First-principles data

DD-r2SCANH gives rhombohedral TaNa3SSe3 in R3m, rhombohedral (constrained to the Ag3TaSSe3 lattice) a computed band gap of 4.7 eV.
HSE06 predicts that rhombohedral CuLa in R-3m, rhombohedral has a computed band gap of 0.0 eV.
RPA@r2SCAN predicts that PdNiGa2 in P4/mmm has an enthalpy of formation of -0.5 eV per atom.
r²SCAN predicts that orthorhombic iridium monoboride in Cmcm, orthorhombic has a density of states within about 0.2 eV of the Fermi energy of 0.180 states/eV per atom and an average Fermi velocity of 6.202 10⁵ m/s.
WC gives indium monoantimonide ((001) plane strained biaxially by +3%, remaining dimensions unchanged) an E(ε) − E(0) of 15.02 meV/atom and a mean in-plane normal stress in the tension-positive convention of 2.536 GPa.
optB86b-vdW predicts that stannite-type copper cadmium tin selenide has a computed band gap of 0.0 eV. When it is measured, the band gap is 0.94 eV (stannite, direct).
LDA gives Hg3Al3S3IBr2 in P31m (remark: doubtful: it includes the strain energy of another functional's geometry) an enthalpy of formation of -0.8 eV per atom.
HSE06 predicts that trigonal PtZrS2Te2 in P3m1, trigonal (remark: doubtful: it includes the strain energy of another functional's geometry) has an enthalpy of formation of -1.1 eV per atom.
rev-vdW-DF2 predicts that hexagonal GaCuTi4N2 in P-6m2, hexagonal (remark: doubtful: it includes the strain energy of another functional's geometry) has an enthalpy of formation of -1.2 eV per atom.
GAM gives ScAl2N3 in I-4m2 an average volume per atom of 12 Å3/atom.
PBEsol predicts that Sn7Ge in Cm (at 4 GPa) has a density of states within about 0.2 eV of the Fermi energy of 0.080 states/eV per atom.
HSE06 predicts that Sn5CdSe6 in C2/m (remark: doubtful: it includes the strain energy of another functional's geometry) has an enthalpy of formation of -0.4 eV per atom.
HSE06+BSE gives monoclinic CaGe4O9 in C2, monoclinic (-0.5% isotropic strain within the (010) plane) a real part of the complex refractive index at 589 nm with excitonic effects of 1.877.
r²SCAN gives orthorhombic Al3In2As3P2 in Imm2, orthorhombic a m_h* (harmonic average over directions) of 0.255 m0.
rMGGAC gives monoclinic Rb2H2SSe in Pm, monoclinic a CBM effective mass of 0.45 m0.
PET-OMat-S (machine-learned potential) gives SnSi6C in P3m1 an enthalpy of formation of 0.4 eV per atom.
LDA predicts that rhombohedral Sn2SiSe6 in R-3, rhombohedral (constrained to the Sn2GeSe6 lattice) has a computed band gap of 0.4 eV.
r2SCAN+rVV10 predicts that cubic HfV4Zr in F-43m, cubic has an average volume per atom of 16 Å3/atom.
HSE06 predicts that triclinic AgSiF6 in P-1, triclinic has a density of states within about 0.2 eV of the Fermi energy of 0.477 states/eV per atom.
HISS gives VPd in Pmma a computed band gap of 0.0 eV.
r²SCAN gives tetragonal Pd5Ti3 in P4/mmm, tetragonal ((001) plane strained biaxially by +3%, remaining dimensions unchanged) (remark: without LO-TO splitting) a highest optical phonon frequency at Γ of 240 cm-1.
r²SCAN predicts that tetragonal YLuMg in I4mm, tetragonal (constrained to the MgLaY lattice) has an unscreened plasma energy averaged over polarisation directions of 2.981 eV, a Drude plasma frequency for light polarized in the basal plane of 2.849 eV, a ħω_p,c of 3.230 eV, a (ρλ)_avg over directions of 18.82 10⁻¹⁶ Ω m², an in-plane ρλ product of 20.49 10⁻¹⁶ Ω m² and a bulk resistivity × MFP, c direction of 16.18 10⁻¹⁶ Ω m².
PBEsol predicts that SnVAsO6 in P312 (remark: not the ground state; without LO-TO splitting) has a highest optical phonon frequency at Γ of 585 cm-1.
PBEsol predicts that tetragonal WLaN2 in P4/mmm, tetragonal has an enthalpy of formation of -1.2 eV per atom.